Computed values

| formula | symmetry | system | functional | remark | maximum zone-center phonon frequency (no LO-TO splitting) [cm-1] |
|---|---|---|---|---|---|
| Sc2Ge2Te5 | P-3m1 | -3% biaxial strain in the (0001) plane | LDA | without LO-TO splitting | 265 |